Simulation summary

r2SCAN meta-GGA run on hexagonal tungsten carbide (space group P-6m2), Pd solute, rich limits from the elemental reference phases or the onset of spontaneous vacancy formation, neglecting secondary compound phases (remark: this method missed its lab check) finished: activation energy for W-vacancy-mediated diffusion at equilibrium under W-rich conditions, referenced to the most stable site = 9.50 eV, C-rich equilibrium activation enthalpy of diffusion via V_W, with its most stable site as the zero of energy = 9.04 eV
RPBE on r²SCAN geometries run on W2C (space group P-31m), dissolved Fe, rich limits set by the pure elements or spontaneous vacancies, ignoring other compounds (remark: the same calculation in r2SCAN missed its lab check) finished: activation energy for W-vacancy-mediated diffusion at equilibrium under W-rich conditions, referenced to the most stable site = 3.79 eV, C-rich equilibrium activation enthalpy of diffusion via V_W, with its most stable site as the zero of energy = 3.74 eV
r2SCAN meta-GGA run on tetragonal tungsten disilicide (space group I4/mmm), Nb solute, rich limits from the elemental reference phases or the onset of spontaneous vacancy formation, neglecting secondary compound phases (remark: this method missed its lab check; may not be converged with the cell's size; this route is in doubt) finished: activation energy for W-vacancy-mediated diffusion at equilibrium under W-rich conditions, referenced to the most stable site = 10.32 eV, Si-rich equilibrium activation enthalpy of diffusion via V_W, with its most stable site as the zero of energy = 9.39 eV